Relaxed structures from a DFT study of Cr on Si's site at the threading edge (a-type) dislocation in SiC (P63mc)

They can include metastable forms and reference structures, such as a clean host or a free molecule. Learned potentials proposed many of the starting structures, and made any amorphous part.

The defect in the perfect supercell (C240CrSi239, charge +1, net moment 1 μB), relaxed in r2SCAN:
480
Lattice="15.3883 -15.992 0 15.3883 15.992 0 0 0 10.0766" pbc="T T T"
Si 13.849 -13.297 0.007
Si 16.927 -13.297 0.007
Si 18.468 -10.652 -0.001
Si 15.388 -10.647 -0.001
Si 6.159 -5.333 -0.001
Si 24.617 -5.333 -0.001
Si 4.628 -2.671 0
Si 7.699 -2.667 -0.001
Si 23.077 -2.667 -0.001
Si 26.148 -2.671 0
Si 3.095 -0.014 0.007
Si 6.161 -0.003 0
Si 24.615 -0.003 0
Si 27.681 -0.014 0.008
Si 13.85 2.665 -0.001
Si 16.927 2.665 -0.001
Si 12.311 5.329 -0.001
Si 15.388 5.329 -0.001
Si 18.466 5.329 -0.001
Si 7.693 7.995 -0.001
Si 10.77 7.993 -0.001
Si 13.849 7.993 0
Si 16.928 7.993 0
Si 20.007 7.993 -0.001
Si 12.304 10.654 0.001
Si 15.388 10.655 0.001
Si 18.473 10.655 0.001
Si 13.822 13.311 0.009
Si 16.954 13.311 0.009
C 13.847 -13.324 1.888
C 16.929 -13.324 1.888
C 12.31 -10.66 1.887
C 15.388 -10.659 1.888
C 18.466 -10.66 1.887
C 7.695 -7.997 1.888
C 10.772 -7.996 1.887
C 13.849 -7.995 1.887
C 16.927 -7.995 1.887
C 20.005 -7.996 1.887
C 6.156 -5.332 1.888
C 9.233 -5.331 1.888
C 12.311 -5.33 1.887
C 15.388 -5.33 1.888
C 18.466 -5.33 1.887
C 21.543 -5.331 1.888
C 24.62 -5.332 1.888
C 4.619 -2.667 1.888
C 7.696 -2.666 1.888
C 10.772 -2.665 1.888
C 13.85 -2.665 1.888
C 16.927 -2.665 1.888
C 20.004 -2.665 1.887
C 23.081 -2.666 1.888
C 26.158 -2.667 1.888
C 3.084 0 1.887
C 6.157 0 1.887
C 9.234 0 1.887
C 12.311 0 1.887
C 15.388 0 1.888
C 18.466 0 1.887
C 21.543 0 1.887
C 24.619 0 1.887
C 27.693 0 1.887
C 4.617 2.666 1.886
C 7.694 2.666 1.887
C 10.772 2.665 1.887
C 13.849 2.665 1.888
C 16.927 2.665 1.888
C 20.005 2.665 1.887
C 23.082 2.665 1.887
C 26.16 2.666 1.886
C 6.155 5.331 1.887
C 9.233 5.33 1.887
C 12.311 5.33 1.888
C 15.388 5.33 1.888
C 18.466 5.33 1.888
C 21.544 5.33 1.887
C 24.621 5.331 1.887
C 7.694 7.995 1.888
C 10.771 7.995 1.888
C 13.849 7.995 1.888
C 16.927 7.995 1.888
C 20.005 7.995 1.888
C 12.309 10.659 1.889
C 15.388 10.66 1.888
C 18.468 10.659 1.889
C 13.845 13.32 1.89
C 16.932 13.32 1.89
C 15.389 15.97 1.88
Si 15.388 -14.195 2.507
Si 13.848 -11.539 2.521
Si 16.929 -11.539 2.521
Si 9.233 -8.884 2.519
Si 12.31 -8.88 2.519
Si 15.388 -8.878 2.519
Si 18.466 -8.88 2.519
Si 21.544 -8.884 2.519
Si 7.697 -6.22 2.519
Si 10.773 -6.218 2.519
Si 13.85 -6.216 2.519
Si 16.927 -6.216 2.519
Si 20.004 -6.218 2.519
Si 23.08 -6.22 2.519
Si 6.161 -3.557 2.52
Si 9.236 -3.554 2.519
Si 12.312 -3.553 2.519
Si 15.388 -3.552 2.519
Si 18.465 -3.553 2.519
Si 21.541 -3.554 2.519
Si 24.615 -3.557 2.52
Si 1.563 -0.902 2.515
Si 4.628 -0.892 2.52
Si 7.699 -0.889 2.519
Si 10.774 -0.888 2.519
Si 13.85 -0.888 2.519
Si 16.927 -0.888 2.519
Si 20.003 -0.888 2.519
Si 23.077 -0.889 2.519
Si 26.148 -0.892 2.52
Si 29.214 -0.902 2.514
Si 3.084 1.78 2.518
Si 6.159 1.778 2.518
Si 9.235 1.777 2.518
Si 12.311 1.777 2.519
Si 15.388 1.777 2.519
Si 18.465 1.777 2.519
Si 21.541 1.777 2.518
Si 24.617 1.778 2.518
Si 27.692 1.78 2.518
Si 4.619 4.445 2.518
Si 7.695 4.443 2.518
Si 10.772 4.442 2.519
Si 13.85 4.441 2.519
Si 16.927 4.441 2.519
Si 20.004 4.442 2.519
Si 23.081 4.443 2.518
Si 26.158 4.445 2.518
Si 9.232 7.106 2.519
Si 12.31 7.105 2.519
Si 15.388 7.105 2.519
Si 18.466 7.105 2.519
Si 21.544 7.106 2.519
Si 10.768 9.769 2.52
Si 13.848 9.768 2.52
Si 16.929 9.768 2.52
Si 20.009 9.769 2.52
Si 12.301 12.43 2.523
Si 15.388 12.43 2.52
Si 18.476 12.429 2.522
C 15.388 -14.22 4.402
C 13.85 -11.549 4.413
C 16.927 -11.549 4.413
C 9.233 -8.885 4.413
C 12.311 -8.884 4.413
C 15.388 -8.884 4.413
C 18.466 -8.884 4.413
C 21.543 -8.885 4.413
C 7.695 -6.22 4.413
C 10.772 -6.219 4.413
C 13.85 -6.219 4.413
C 16.927 -6.219 4.413
C 20.004 -6.219 4.413
C 23.082 -6.22 4.413
C 6.156 -3.555 4.414
C 9.234 -3.554 4.413
C 12.311 -3.554 4.413
C 15.388 -3.553 4.413
C 18.466 -3.554 4.413
C 21.543 -3.554 4.413
C 24.62 -3.555 4.414
C 1.541 -0.891 4.408
C 4.619 -0.89 4.412
C 7.695 -0.889 4.413
C 10.772 -0.888 4.413
C 13.85 -0.888 4.413
C 16.927 -0.888 4.413
C 20.004 -0.888 4.413
C 23.082 -0.889 4.413
C 26.158 -0.89 4.412
C 29.236 -0.891 4.408
C 3.079 1.776 4.41
C 6.156 1.777 4.412
C 9.233 1.777 4.413
C 12.311 1.777 4.413
C 15.388 1.777 4.413
C 18.466 1.777 4.413
C 21.543 1.777 4.413
C 24.621 1.777 4.412
C 27.697 1.776 4.41
C 4.616 4.442 4.412
C 7.694 4.442 4.413
C 10.772 4.442 4.413
C 13.849 4.442 4.413
C 16.927 4.442 4.413
C 20.005 4.442 4.413
C 23.082 4.442 4.413
C 26.16 4.442 4.412
C 9.232 7.107 4.413
C 12.31 7.107 4.414
C 15.388 7.107 4.414
C 18.466 7.107 4.414
C 21.544 7.107 4.413
C 10.771 9.772 4.414
C 13.849 9.772 4.414
C 16.927 9.772 4.414
C 20.006 9.772 4.414
C 12.309 12.436 4.416
C 15.388 12.437 4.413
C 18.468 12.436 4.416
Si 13.845 -13.324 5.028
Si 16.932 -13.324 5.028
Si 12.308 -10.658 5.036
Si 15.388 -10.657 5.037
Si 18.469 -10.658 5.037
Si 7.694 -7.996 5.037
Si 10.771 -7.995 5.037
Si 13.849 -7.993 5.037
Si 16.927 -7.993 5.037
Si 20.006 -7.995 5.037
Si 6.157 -5.333 5.037
Si 9.234 -5.331 5.037
Si 12.311 -5.329 5.037
Si 15.388 -5.329 5.037
Si 18.466 -5.329 5.037
Si 21.543 -5.331 5.037
Si 24.619 -5.333 5.037
Si 4.621 -2.668 5.037
Si 7.697 -2.666 5.037
Si 10.773 -2.665 5.037
Si 13.85 -2.664 5.037
Si 16.927 -2.664 5.037
Si 20.003 -2.665 5.037
Si 23.079 -2.666 5.037
Si 26.155 -2.668 5.037
Si 3.085 0 5.03
Si 6.16 0 5.036
Si 9.235 0 5.037
Si 12.312 0 5.037
Si 15.388 0 5.037
Si 18.465 0 5.037
Si 21.541 0 5.037
Si 24.616 0.001 5.036
Si 27.692 0 5.03
Si 4.621 2.668 5.035
Si 7.697 2.666 5.037
Si 10.773 2.665 5.037
Si 13.85 2.665 5.037
Si 16.927 2.665 5.037
Si 20.003 2.665 5.037
Si 23.08 2.666 5.037
Si 26.155 2.668 5.035
Si 6.157 5.332 5.037
Si 9.234 5.33 5.037
Si 12.311 5.329 5.037
Si 15.388 5.329 5.037
Si 18.465 5.329 5.037
Si 21.542 5.33 5.037
Si 24.619 5.332 5.037
Si 7.694 7.996 5.037
Si 10.771 7.993 5.037
Si 13.849 7.992 5.038
Si 16.927 7.992 5.038
Si 20.005 7.993 5.037
Si 12.309 10.656 5.038
Si 15.388 10.655 5.037
Si 18.468 10.656 5.038
Si 13.848 13.32 5.033
Si 16.929 13.32 5.033
Si 15.388 15.987 5.02
C 13.851 -13.326 6.92
C 16.926 -13.326 6.921
C 12.311 -10.661 6.925
C 15.388 -10.66 6.925
C 18.466 -10.661 6.925
C 7.694 -7.996 6.926
C 10.772 -7.996 6.926
C 13.85 -7.995 6.925
C 16.927 -7.995 6.926
C 20.004 -7.996 6.926
C 6.156 -5.331 6.926
C 9.233 -5.331 6.926
C 12.311 -5.33 6.926
C 15.388 -5.33 6.926
C 18.466 -5.33 6.926
C 21.543 -5.331 6.926
C 24.62 -5.331 6.926
C 4.618 -2.666 6.926
C 7.695 -2.666 6.926
C 10.772 -2.665 6.926
C 13.85 -2.665 6.926
C 16.927 -2.665 6.926
C 20.004 -2.665 6.926
C 23.082 -2.666 6.926
C 26.159 -2.666 6.926
C 0 -0.003 6.919
C 3.08 -0.003 6.921
C 6.155 0 6.926
C 9.233 0 6.926
C 12.311 0 6.926
C 15.388 0 6.926
C 18.466 0 6.926
C 21.544 0 6.926
C 24.621 0 6.926
C 27.697 -0.003 6.921
C 4.616 2.665 6.924
C 7.694 2.665 6.925
C 10.772 2.665 6.926
C 13.849 2.665 6.926
C 16.927 2.665 6.926
C 20.005 2.665 6.926
C 23.082 2.665 6.925
C 26.161 2.665 6.924
C 6.155 5.331 6.925
C 9.233 5.33 6.926
C 12.31 5.33 6.926
C 15.388 5.33 6.926
C 18.466 5.33 6.926
C 21.544 5.33 6.926
C 24.622 5.331 6.925
C 7.694 7.996 6.926
C 10.771 7.995 6.926
C 13.849 7.995 6.926
C 16.927 7.995 6.926
C 20.005 7.995 6.926
C 12.31 10.66 6.927
C 15.388 10.661 6.927
C 18.466 10.66 6.927
C 13.849 13.327 6.929
C 16.928 13.326 6.929
Si 1.546 0.889 7.528
Si 29.231 0.889 7.528
Si 15.389 14.21 7.537
Si 12.307 -12.434 7.552
Si 15.388 -12.433 7.552
Si 18.469 -12.434 7.553
Si 10.77 -9.771 7.556
Si 13.848 -9.769 7.556
Si 16.928 -9.769 7.556
Si 20.007 -9.771 7.556
Si 9.233 -7.107 7.557
Si 12.31 -7.105 7.557
Si 15.388 -7.105 7.557
Si 18.466 -7.105 7.557
Si 21.544 -7.107 7.557
Si 4.619 -4.446 7.557
Si 7.696 -4.443 7.557
Si 10.772 -4.442 7.557
Si 13.85 -4.441 7.557
Si 16.927 -4.441 7.557
Si 20.004 -4.442 7.557
Si 23.081 -4.443 7.557
Si 26.157 -4.446 7.557
Si 3.084 -1.78 7.553
Si 6.16 -1.778 7.556
Si 9.235 -1.777 7.557
Si 12.311 -1.776 7.557
Si 15.388 -1.776 7.557
Si 18.465 -1.776 7.557
Si 21.541 -1.777 7.557
Si 24.617 -1.778 7.556
Si 27.692 -1.78 7.553
Si 4.621 0.89 7.552
Si 7.697 0.889 7.556
Si 10.773 0.889 7.557
Si 13.85 0.888 7.557
Si 16.927 0.888 7.557
Si 20.003 0.889 7.557
Si 23.079 0.889 7.556
Si 26.156 0.89 7.552
Si 6.158 3.555 7.556
Si 9.235 3.554 7.557
Si 12.311 3.553 7.557
Si 15.388 3.553 7.557
Si 18.465 3.553 7.557
Si 21.542 3.554 7.557
Si 24.618 3.555 7.556
Si 7.695 6.219 7.557
Si 10.772 6.218 7.557
Si 13.85 6.217 7.557
Si 16.927 6.217 7.557
Si 20.004 6.218 7.557
Si 23.081 6.219 7.557
Si 9.232 8.883 7.557
Si 12.31 8.881 7.557
Si 15.388 8.88 7.557
Si 18.467 8.88 7.557
Si 21.544 8.883 7.557
Si 13.848 11.542 7.556
Si 16.928 11.542 7.556
C 12.309 -12.434 9.448
C 15.388 -12.43 9.448
C 18.467 -12.434 9.448
C 3.083 -1.779 9.449
C 27.693 -1.778 9.449
C 1.553 0.915 9.432
C 4.612 0.89 9.449
C 26.164 0.89 9.448
C 29.223 0.914 9.431
C 10.771 -9.772 9.451
C 13.849 -9.77 9.451
C 16.928 -9.77 9.451
C 20.005 -9.772 9.451
C 9.233 -7.108 9.451
C 12.31 -7.107 9.451
C 15.388 -7.106 9.451
C 18.466 -7.107 9.451
C 21.544 -7.107 9.451
C 4.618 -4.444 9.452
C 7.695 -4.442 9.452
C 10.772 -4.442 9.451
C 13.849 -4.442 9.451
C 16.927 -4.442 9.451
C 20.005 -4.442 9.451
C 23.082 -4.442 9.452
C 26.159 -4.444 9.452
C 6.158 -1.777 9.451
C 9.234 -1.777 9.451
C 12.311 -1.777 9.451
C 15.388 -1.776 9.451
C 18.466 -1.777 9.451
C 21.543 -1.777 9.451
C 24.619 -1.777 9.451
C 7.692 0.889 9.451
C 10.771 0.889 9.451
C 13.849 0.889 9.451
C 16.927 0.889 9.451
C 20.005 0.889 9.451
C 23.084 0.889 9.451
C 6.154 3.554 9.45
C 9.232 3.553 9.451
C 12.31 3.554 9.451
C 15.388 3.554 9.452
C 18.466 3.554 9.451
C 21.544 3.553 9.451
C 24.622 3.553 9.45
C 7.694 6.219 9.451
C 10.771 6.218 9.452
C 13.849 6.219 9.452
C 16.927 6.219 9.452
C 20.005 6.218 9.452
C 23.083 6.219 9.451
C 9.232 8.884 9.452
C 12.31 8.883 9.452
C 15.388 8.884 9.452
C 18.466 8.883 9.452
C 21.544 8.884 9.452
C 13.848 11.545 9.452
C 16.929 11.545 9.452
C 15.388 14.179 9.46
Cr 0 -0.002 10.042
Si 12.309 -10.652 10.075
Si 7.695 -7.997 10.075
Si 10.772 -7.993 10.075
Si 13.849 -7.99 10.075
Si 16.927 -7.99 10.075
Si 20.005 -7.993 10.075
Si 9.235 -5.331 10.075
Si 12.311 -5.329 10.075
Si 15.388 -5.328 10.075
Si 18.465 -5.329 10.075
Si 21.542 -5.331 10.075
Si 10.774 -2.665 10.075
Si 13.85 -2.664 10.075
Si 16.927 -2.664 10.075
Si 20.003 -2.665 10.075
Si 9.235 -0.001 10.075
Si 12.311 0 10.075
Si 15.388 0 10.075
Si 18.465 0 10.075
Si 21.541 -0.001 10.075
Si 4.62 2.669 10.075
Si 7.696 2.666 10.075
Si 10.773 2.665 10.075
Si 20.004 2.665 10.075
Si 23.081 2.666 10.075
Si 26.157 2.669 10.075
Si 6.156 5.332 10.075
Si 9.233 5.33 10.075
Si 21.543 5.33 10.075
Si 24.62 5.332 10.075

The defect in the perfect supercell (C240CrSi239, charge +1, net moment 1 μB), relaxed in r2SCAN:
480
Lattice="15.3883 -15.992 0 15.3883 15.992 0 0 0 10.0766" pbc="T T T"
Si 13.841 -13.321 0.002
Si 12.307 -10.658 0
Si 15.385 -10.649 0.001
Si 18.469 -10.649 0.001
Si 7.694 -7.997 -0.001
Si 10.771 -7.994 -0.001
Si 13.848 -7.991 0
Si 16.927 -7.99 0
Si 20.006 -7.991 0
Si 6.158 -5.334 -0.001
Si 9.234 -5.331 -0.001
Si 12.311 -5.329 -0.001
Si 15.388 -5.328 -0.001
Si 18.466 -5.328 -0.001
Si 21.543 -5.329 -0.001
Si 24.62 -5.331 -0.001
Si 4.623 -2.673 0.001
Si 7.698 -2.668 -0.001
Si 10.774 -2.666 -0.001
Si 13.85 -2.665 -0.001
Si 16.927 -2.664 -0.001
Si 20.004 -2.665 -0.001
Si 23.081 -2.666 -0.001
Si 26.156 -2.668 -0.001
Si 27.688 -0.003 -0.001
Si 4.625 2.671 0.002
Si 7.699 2.667 -0.001
Si 26.155 2.667 -0.001
Si 6.159 5.334 0
Si 9.235 5.331 -0.001
Si 15.389 5.329 -0.001
Si 18.466 5.329 -0.001
Si 24.619 5.331 -0.001
Si 7.695 7.998 -0.001
Si 10.772 7.995 -0.001
Si 13.849 7.993 -0.001
Si 16.927 7.993 -0.001
Si 20.005 7.993 -0.001
Si 12.308 10.658 -0.001
Si 15.387 10.656 0
Si 18.467 10.656 0
Si 13.842 13.319 0.002
Si 16.927 13.318 0.003
C 13.847 -13.325 1.886
C 16.927 -13.327 1.88
C 12.31 -10.66 1.888
C 15.388 -10.66 1.889
C 18.466 -10.66 1.889
C 7.694 -7.996 1.888
C 10.771 -7.996 1.888
C 13.849 -7.995 1.888
C 16.927 -7.995 1.888
C 20.005 -7.995 1.888
C 6.155 -5.331 1.888
C 9.233 -5.331 1.888
C 12.31 -5.33 1.888
C 15.388 -5.33 1.888
C 18.466 -5.33 1.888
C 21.544 -5.33 1.888
C 24.622 -5.331 1.888
C 4.617 -2.667 1.888
C 7.694 -2.666 1.888
C 10.772 -2.665 1.888
C 13.849 -2.665 1.888
C 16.927 -2.665 1.888
C 20.005 -2.665 1.888
C 23.082 -2.665 1.888
C 26.16 -2.666 1.888
C -0.001 0.001 1.88
C 3.078 0.001 1.88
C 6.156 0 1.886
C 9.233 0 1.887
C 12.311 0 1.887
C 15.388 0 1.888
C 18.466 0 1.888
C 21.544 0 1.887
C 24.621 0 1.887
C 27.698 0 1.886
C 4.619 2.667 1.886
C 7.695 2.666 1.887
C 10.772 2.665 1.887
C 13.85 2.665 1.887
C 16.927 2.665 1.887
C 20.005 2.665 1.887
C 23.082 2.665 1.887
C 26.159 2.666 1.887
C 6.156 5.332 1.888
C 9.234 5.331 1.887
C 12.311 5.33 1.887
C 15.388 5.33 1.888
C 18.466 5.33 1.888
C 21.543 5.33 1.887
C 24.621 5.331 1.888
C 7.695 7.996 1.888
C 10.772 7.996 1.888
C 13.85 7.995 1.888
C 16.927 7.995 1.888
C 20.005 7.995 1.888
C 12.311 10.66 1.888
C 15.388 10.66 1.888
C 18.466 10.66 1.888
C 13.849 13.325 1.888
C 16.927 13.324 1.887
Si 15.383 -14.212 2.507
Si 13.845 -11.545 2.518
Si 16.927 -11.543 2.514
Si 9.232 -8.884 2.519
Si 12.309 -8.881 2.519
Si 15.387 -8.878 2.52
Si 18.467 -8.879 2.52
Si 21.545 -8.882 2.519
Si 7.695 -6.221 2.519
Si 10.772 -6.218 2.519
Si 13.849 -6.216 2.519
Si 16.927 -6.216 2.519
Si 20.005 -6.216 2.519
Si 23.082 -6.218 2.519
Si 6.159 -3.557 2.519
Si 9.235 -3.555 2.519
Si 12.312 -3.553 2.519
Si 15.389 -3.552 2.519
Si 18.466 -3.552 2.519
Si 21.543 -3.553 2.519
Si 24.619 -3.555 2.519
Si 1.539 -0.894 2.505
Si 4.623 -0.893 2.511
Si 7.698 -0.89 2.518
Si 10.774 -0.889 2.518
Si 13.85 -0.888 2.519
Si 16.927 -0.888 2.519
Si 20.004 -0.888 2.519
Si 23.08 -0.889 2.519
Si 26.156 -0.89 2.518
Si 29.232 -0.893 2.511
Si 3.083 1.78 2.507
Si 6.161 1.778 2.517
Si 9.236 1.777 2.518
Si 12.312 1.777 2.518
Si 15.389 1.776 2.519
Si 18.465 1.776 2.519
Si 21.542 1.776 2.519
Si 24.618 1.777 2.518
Si 27.693 1.778 2.517
Si 4.62 4.447 2.518
Si 7.697 4.444 2.518
Si 10.773 4.442 2.519
Si 13.85 4.441 2.519
Si 16.927 4.441 2.519
Si 20.004 4.441 2.519
Si 23.081 4.442 2.519
Si 26.157 4.444 2.518
Si 9.234 7.108 2.519
Si 12.311 7.106 2.519
Si 15.388 7.105 2.519
Si 18.466 7.105 2.519
Si 21.544 7.106 2.519
Si 10.771 9.771 2.519
Si 13.848 9.77 2.519
Si 16.927 9.769 2.519
Si 20.006 9.77 2.519
Si 12.307 12.435 2.519
Si 15.386 12.433 2.518
Si 18.468 12.433 2.518
C 15.387 -14.212 4.405
C 16.927 -11.551 4.417
C 13.849 -11.549 4.413
C 9.233 -8.884 4.413
C 12.31 -8.884 4.413
C 15.389 -8.884 4.414
C 18.466 -8.884 4.414
C 21.544 -8.884 4.413
C 7.694 -6.219 4.413
C 10.771 -6.219 4.413
C 13.849 -6.219 4.414
C 16.927 -6.219 4.414
C 20.005 -6.219 4.414
C 23.083 -6.219 4.413
C 6.154 -3.554 4.414
C 9.232 -3.554 4.413
C 12.31 -3.554 4.413
C 15.388 -3.554 4.413
C 18.466 -3.554 4.413
C 21.544 -3.554 4.413
C 24.622 -3.554 4.413
C 1.539 -0.891 4.402
C 4.616 -0.889 4.409
C 7.693 -0.888 4.413
C 10.771 -0.889 4.413
C 13.849 -0.889 4.413
C 16.927 -0.889 4.413
C 20.005 -0.889 4.413
C 23.083 -0.889 4.413
C 26.161 -0.889 4.413
C 29.238 -0.889 4.409
C 3.079 1.78 4.405
C 6.155 1.777 4.412
C 9.233 1.777 4.413
C 12.311 1.777 4.413
C 15.388 1.777 4.413
C 18.466 1.777 4.413
C 21.544 1.777 4.413
C 24.621 1.777 4.413
C 27.699 1.777 4.412
C 4.617 4.443 4.413
C 7.695 4.442 4.413
C 10.772 4.442 4.413
C 13.85 4.442 4.413
C 16.927 4.442 4.413
C 20.005 4.442 4.413
C 23.082 4.442 4.413
C 26.16 4.442 4.413
C 9.233 7.108 4.413
C 12.311 7.107 4.413
C 15.388 7.107 4.413
C 18.466 7.107 4.413
C 21.544 7.107 4.413
C 10.772 9.773 4.413
C 13.849 9.772 4.413
C 16.927 9.772 4.413
C 20.005 9.772 4.413
C 12.311 12.438 4.414
C 15.389 12.437 4.413
C 18.465 12.437 4.413
Si 13.843 -13.322 5.031
Si 16.927 -13.332 5.013
Si 12.306 -10.658 5.036
Si 15.384 -10.657 5.036
Si 18.471 -10.657 5.036
Si 7.693 -7.997 5.037
Si 10.77 -7.995 5.037
Si 13.848 -7.993 5.037
Si 16.927 -7.993 5.038
Si 20.007 -7.993 5.037
Si 6.156 -5.333 5.037
Si 9.233 -5.331 5.037
Si 12.31 -5.33 5.037
Si 15.388 -5.329 5.037
Si 18.466 -5.329 5.037
Si 21.544 -5.33 5.037
Si 24.621 -5.331 5.037
Si 4.617 -2.67 5.035
Si 7.695 -2.667 5.037
Si 10.772 -2.665 5.037
Si 13.85 -2.665 5.037
Si 16.927 -2.664 5.037
Si 20.005 -2.665 5.037
Si 23.082 -2.665 5.037
Si 26.159 -2.667 5.037
Si 0.002 0.002 5.004
Si 3.075 0.002 5.004
Si 6.158 0.001 5.032
Si 9.235 0 5.036
Si 12.311 0 5.037
Si 15.389 0 5.037
Si 18.466 0 5.037
Si 21.543 0 5.037
Si 24.619 0 5.036
Si 27.696 0.001 5.032
Si 4.623 2.67 5.032
Si 7.699 2.667 5.036
Si 10.774 2.665 5.037
Si 13.85 2.665 5.037
Si 16.927 2.665 5.037
Si 20.004 2.665 5.037
Si 23.08 2.665 5.037
Si 26.156 2.667 5.035
Si 6.16 5.334 5.036
Si 9.236 5.332 5.037
Si 12.312 5.33 5.037
Si 15.389 5.329 5.037
Si 18.466 5.329 5.037
Si 21.542 5.33 5.037
Si 24.618 5.332 5.037
Si 7.696 7.997 5.037
Si 10.773 7.995 5.037
Si 13.85 7.993 5.037
Si 16.927 7.992 5.037
Si 20.005 7.993 5.037
Si 12.31 10.659 5.037
Si 15.388 10.656 5.037
Si 18.466 10.656 5.037
Si 13.849 13.321 5.035
Si 16.927 13.319 5.032
C 13.845 -13.325 6.923
C 16.927 -13.3 6.934
C 12.309 -10.66 6.926
C 15.387 -10.657 6.925
C 18.467 -10.657 6.926
C 7.694 -7.996 6.926
C 10.771 -7.995 6.926
C 13.849 -7.994 6.926
C 16.927 -7.996 6.926
C 20.005 -7.995 6.926
C 6.155 -5.331 6.926
C 9.232 -5.33 6.926
C 12.31 -5.33 6.926
C 15.388 -5.33 6.926
C 18.466 -5.33 6.926
C 21.544 -5.33 6.926
C 24.622 -5.33 6.926
C 4.616 -2.668 6.925
C 7.693 -2.665 6.926
C 10.771 -2.665 6.926
C 13.849 -2.665 6.926
C 16.927 -2.665 6.926
C 20.005 -2.665 6.926
C 23.083 -2.665 6.926
C 26.162 -2.665 6.926
C 3.08 -0.02 6.909
C 6.149 -0.002 6.923
C 9.23 -0.001 6.925
C 12.309 0 6.926
C 15.388 0 6.926
C 18.466 0 6.926
C 21.545 0 6.926
C 24.624 -0.001 6.925
C 27.705 -0.002 6.923
C 4.621 2.667 6.923
C 7.696 2.665 6.925
C 10.772 2.665 6.925
C 13.85 2.665 6.926
C 16.927 2.665 6.926
C 20.005 2.665 6.926
C 23.082 2.665 6.925
C 26.159 2.665 6.925
C 6.156 5.332 6.926
C 9.233 5.331 6.926
C 12.311 5.33 6.926
C 15.388 5.33 6.926
C 18.466 5.33 6.926
C 21.544 5.33 6.926
C 24.621 5.331 6.926
C 7.695 7.997 6.926
C 10.772 7.996 6.926
C 13.849 7.995 6.926
C 16.927 7.994 6.926
C 20.005 7.995 6.926
C 12.31 10.661 6.926
C 15.388 10.658 6.926
C 18.466 10.658 6.926
C 13.85 13.324 6.925
C 16.927 13.319 6.925
C 15.385 15.972 6.909
Si 12.299 -12.432 7.557
Si 15.363 -12.424 7.565
Si 18.491 -12.424 7.565
Si 10.768 -9.77 7.557
Si 13.843 -9.766 7.558
Si 16.927 -9.767 7.559
Si 20.011 -9.766 7.559
Si 9.232 -7.107 7.557
Si 12.309 -7.105 7.558
Si 15.388 -7.104 7.558
Si 18.467 -7.104 7.558
Si 21.546 -7.105 7.557
Si 4.617 -4.451 7.558
Si 7.695 -4.444 7.557
Si 10.772 -4.442 7.557
Si 13.849 -4.441 7.557
Si 16.927 -4.441 7.557
Si 20.005 -4.441 7.557
Si 23.082 -4.442 7.557
Si 26.159 -4.444 7.557
Si 3.075 -1.805 7.569
Si 6.157 -1.781 7.558
Si 9.234 -1.778 7.557
Si 12.311 -1.777 7.557
Si 15.388 -1.776 7.557
Si 18.466 -1.776 7.557
Si 21.543 -1.777 7.557
Si 24.62 -1.778 7.557
Si 27.697 -1.781 7.558
Cr 1.538 0.892 7.552
Si 4.631 0.903 7.564
Si 7.698 0.891 7.558
Si 10.773 0.889 7.557
Si 13.85 0.888 7.557
Si 16.927 0.888 7.557
Si 20.004 0.888 7.557
Si 23.081 0.889 7.557
Si 26.156 0.891 7.558
Si 29.223 0.904 7.564
Si 6.166 3.56 7.557
Si 9.238 3.555 7.557
Si 12.312 3.553 7.557
Si 15.389 3.553 7.557
Si 18.465 3.552 7.557
Si 21.542 3.553 7.557
Si 24.617 3.555 7.557
Si 7.698 6.222 7.557
Si 10.774 6.219 7.557
Si 13.85 6.217 7.557
Si 16.927 6.216 7.557
Si 20.004 6.217 7.557
Si 23.081 6.219 7.557
Si 9.234 8.885 7.557
Si 12.311 8.882 7.557
Si 15.388 8.879 7.557
Si 18.466 8.879 7.557
Si 21.544 8.882 7.557
Si 13.848 11.541 7.558
Si 16.927 11.536 7.558
Si 15.39 14.187 7.569
C 4.623 0.891 9.45
C 29.23 0.891 9.45
C 12.309 -12.437 9.45
C 15.383 -12.432 9.453
C 18.471 -12.432 9.453
C 10.771 -9.772 9.452
C 13.847 -9.77 9.452
C 16.927 -9.771 9.453
C 20.007 -9.77 9.452
C 9.232 -7.107 9.452
C 12.31 -7.107 9.452
C 15.388 -7.107 9.452
C 18.466 -7.107 9.452
C 21.544 -7.107 9.452
C 4.616 -4.444 9.451
C 7.694 -4.443 9.452
C 10.771 -4.442 9.452
C 13.849 -4.442 9.452
C 16.927 -4.442 9.452
C 20.005 -4.442 9.452
C 23.083 -4.442 9.452
C 26.16 -4.443 9.452
C 3.079 -1.781 9.455
C 6.155 -1.778 9.452
C 9.233 -1.777 9.451
C 12.31 -1.777 9.452
C 15.388 -1.777 9.452
C 18.466 -1.777 9.452
C 21.544 -1.777 9.452
C 24.621 -1.777 9.451
C 27.699 -1.778 9.452
C 1.539 0.892 9.454
C 7.696 0.889 9.45
C 10.772 0.888 9.451
C 13.85 0.888 9.451
C 16.927 0.888 9.451
C 20.005 0.888 9.451
C 23.082 0.888 9.451
C 26.158 0.889 9.451
C 6.157 3.555 9.45
C 9.234 3.554 9.451
C 12.311 3.553 9.451
C 15.388 3.553 9.451
C 18.466 3.553 9.451
C 21.543 3.553 9.451
C 24.62 3.554 9.451
C 7.695 6.22 9.451
C 10.772 6.219 9.451
C 13.85 6.218 9.451
C 16.927 6.218 9.451
C 20.005 6.218 9.451
C 23.082 6.219 9.451
C 9.234 8.884 9.452
C 12.311 8.884 9.452
C 15.388 8.883 9.452
C 18.466 8.883 9.452
C 21.543 8.884 9.452
C 13.849 11.548 9.452
C 16.927 11.548 9.451
C 15.386 14.211 9.455
Si 16.927 -13.293 10.072
Si 3.103 -0.008 10.07
Si 6.166 -0.003 10.075
Si 9.237 -0.001 10.075
Si 12.312 0 10.075
Si 15.389 0 10.075
Si 18.465 0 10.075
Si 21.542 0 10.075
Si 24.617 -0.001 10.075
Si 30.75 -0.008 10.07
Si 10.774 2.665 10.075
Si 13.85 2.665 10.075
Si 16.927 2.664 10.075
Si 20.004 2.665 10.075
Si 23.08 2.665 10.075
Si 12.312 5.33 10.075
Si 21.543 5.33 10.075
